First-principles data

Within r²SCAN, Cl on O's site in monoclinic ZrO2 in P21/c (on the 4e site with 3 Zr + 1 O neighbours at a mean 2.21 Å) is found to have a nearest-neighbour distance d_NN of Cl (neighbour: Zr), charge 0 of 2.41 Å and a chlorine displacement from the lattice site in the 0 charge state of 0.64 Å.